Formula	Symmetry	System	Method	Remark	Formation energy E_f [eV]
K3YCl6	R-3	neutral Ne interstitial, 30-atom cell, from the pure elements	r²SCAN+rVV10	doubtful: it includes the strain energy of another functional's geometry	0.13
La2Ir3Ga	R-3m	neutral La vacancy, 24-atom cell, from the pure elements	HSE06 hybrid DFT	doubtful: it includes the strain energy of another functional's geometry	2.55
Ga7AlN5P3	Pm	point defect N(i)^{0}, 32-atom supercell, elemental reference states	r²SCAN+D3(BJ)	doubtful: it includes the strain energy of another functional's geometry	2.32
In2Ga2Al3Sb7	P1	point defect Ga(In)^{0} (site 1 of 2), 28-atom supercell, elemental reference states	AM05	doubtful: it includes the strain energy of another functional's geometry	-0.05
GeSi5	P2/c	point defect Ge(Si)^{0} (site 1 of 3), germanium-rich, 48 atoms/cell	rev-vdW-DF2	doubtful: it includes the strain energy of another functional's geometry	0.09
Au4Zn3In	P4/mmm	point defect V(Zn)^{0} (site 1 of 3), 32-atom supercell, elemental reference states	r²SCAN+D3(BJ)-ATM+SOC	-	0.44
MgSc2TaN4	P2/m	point defect V(Sc)^{0} (site 2 of 2), 32-atom supercell, elemental reference states	optB86b-vdW	doubtful: it includes the strain energy of another functional's geometry	5.59
Nb3W5	Im-3m	point defect V(W)^{0} (next to 8 W), niobium-rich, 32 atoms/cell	TM	doubtful: it includes the strain energy of another functional's geometry	5.58
TiV2Si6	C222	point defect v(Si)^{0} (next to 5 Si, 3 Ti and 2 V), 36-atom supercell, elemental reference states	DFT (PBEsol)	-	2.96
MgLa7	Fm-3m	neutral La vacancy (next to 12 La), 32-atom cell, Mg-rich	HSE06 hybrid DFT	doubtful: it includes the strain energy of another functional's geometry	1.61
H2Ti6O13	C2/m	neutral Ti vacancy (site 2 of 3), 42-atom cell, from the pure elements	DFT-LDA	doubtful: it includes the strain energy of another functional's geometry	15.95
Sr2AgGa3Ge4	P-4m2	point defect Ga(i)^{0}, 30-atom supercell, elemental reference states	r2SCAN meta-GGA	-	1.69
ordered Sn0.6Ge0.2Si0.2	Cm	point defect Ge(Sn)^{0} (site 5 of 6), 30-atom supercell, elemental reference states	DFT-LDA	doubtful: it includes the strain energy of another functional's geometry	0.14
Y3Rh8Ga	Cm	point defect V(Y)^{0} (next to 3 Ga, 12 Rh and 1 Y), 36-atom supercell, elemental reference states	SG4	doubtful: it includes the strain energy of another functional's geometry	3.58
RuPdAs	F-43m	point defect As(i)^{0}, 48-atom supercell, elemental reference states	HSE06 hybrid DFT	doubtful: it includes the strain energy of another functional's geometry	0.62
Sn3S4Se2	-	point defect V(Se)^{0} in a sheet, 27-atom supercell, elemental reference states	r2SCAN meta-GGA	-	1.69